scheelite-type CaSeO4 | DFT-r2SCAN | density 4.09 g/cc | energy relative to competing phases -111 meV/atom | cohesive energy (E_coh) 4.48 eV per atom [experiment: density 3.93 g/cm³ (tetragonal)]